Calculated properties

O vacancy occupied by two H in amorphous In-Ga oxide with In:Ga = 1:1, 8 sampled sites that can trap electrons, Fermi level at the conduction band minimum by r2SCAN meta-GGA (remark: a learned potential made the glass; not checked against measurements) → share of sites whose stable charge is +2 100 %
V_O in a-In-Ga-O (In:Ga = 2:1), 30 sampled sites that can trap electrons, Fermi level at the conduction band minimum by r2SCAN meta-GGA (remark: a learned potential made the glass; not checked against measurements) → share of sites whose stable charge is +2 97 %, share of sites whose stable charge is 0 3 %
O vacancy occupied by two H in amorphous In-Zn oxide with In:Zn = 5:1, 7 sampled sites that can trap electrons, Fermi level at the conduction band minimum by HISS (remark: a learned potential made the glass; not checked against measurements) → share of sites whose stable charge is +2 100 %